Calculated properties

Q: What does r2SCAN molecular dynamics give for the recoil ejection of HfF5 from the surface of reconstructed m-HfO2(001) (initially bare) with 8.5 per nm² of O→2 F substitutions (HfF5 (bridging ligands included) given a 9.425 eV kick normal to and out of the surface, 1 Hf-O, 1 Hf-F and 5 F-Hf bonds to the surface, Hf lying 1.57 Å below the top atom, 1.06 nm² lateral cell, 0 K, one MD run, desorbing fragment = kicked atoms with retained ligands, minus any that broke loose) (remark: may be off, as the trajectory didn't conserve energy well)?
A: The Δz(t = 23.04 fs) of the outgoing fragment is 0.56 Å, the Δz(t = 47.04 fs) of the outgoing fragment is 1.05 Å, the Δz(t = 77.04 fs) of the outgoing fragment is 1.54 Å, the Δz(t = 112.64 fs) of the outgoing fragment is 2.00 Å, the Δz(t = 169.64 fs) of the outgoing fragment is 2.51 Å and the Δz(t = 253.64 fs) of the outgoing fragment is 3.01 Å.